Computed values

GGA-PBE predicts that Pb2HfTiO6 (Fm-3m) has a stiffness matrix element C11 of 298.9 GPa, a stiffness matrix element C12 of 105.3 GPa and a directionally averaged hole effective mass (harmonic mean) of 0.447 m_e. PET-OMAD-S (machine-learned potential) gives Cd3In2 (P-3m1) a stiffness matrix element C11 of 50.63 GPa, a stiffness matrix element C12 of 46.01 GPa, a stiffness matrix element C13 of 33.89 GPa, a stiffness matrix element C33 of 59.63 GPa and a stiffness matrix element C44 of 1.18 GPa. SevenNet-0 (machine-learned potential) predicts that LaYO3 (P3m1) has a stiffness matrix element C11 of 194.4 GPa, a stiffness matrix element C12 of 133.4 GPa, a stiffness matrix element C13 of 79.68 GPa, a stiffness matrix element C33 of 146.0 GPa and a stiffness matrix element C44 of 54.48 GPa. SevenNet-l3i5 (machine-learned potential) predicts that CuO (P4_2/mmc) (lattice fixed to that of AgO) has a stiffness matrix element C11 of -13.76 GPa, a stiffness matrix element C12 of 71.74 GPa, a stiffness matrix element C13 of -13.22 GPa, a stiffness matrix element C33 of 135.8 GPa and a stiffness matrix element C44 of -284.1 GPa. GGA-PBEsol predicts that InBN2 (P3m1) (remark: doubtful: the cell is unstable against strain in DFT) has a stiffness matrix element C11 of 30.81 GPa, a stiffness matrix element C12 of 330.3 GPa, a stiffness matrix element C13 of 110.0 GPa, a stiffness matrix element C33 of 563.4 GPa and a stiffness matrix element C44 of 48.99 GPa. GGA-PBEsol predicts that Li4OS (P-43m) (remark: doubtful: the cell is unstable against strain in DFT) has a stiffness matrix element C11 of 31.88 GPa, a stiffness matrix element C12 of 34.33 GPa and a stiffness matrix element C44 of -1817 GPa. EAM (force field) predicts that PtCu2Al (R3m) has a stiffness matrix element C11 of 208.1 GPa, a stiffness matrix element C12 of 112.9 GPa, a stiffness matrix element C13 of 90.53 GPa, a stiffness matrix element C33 of 257.2 GPa and a stiffness matrix element C44 of 22.44 GPa. PET-OMat-S (machine-learned potential) predicts that W3Nb4 (R-3m) has a stiffness matrix element C11 of 262.1 GPa, a stiffness matrix element C12 of 184.9 GPa, a stiffness matrix element C13 of 151.2 GPa, a stiffness matrix element C33 of 313.8 GPa and a stiffness matrix element C44 of -0.72 GPa.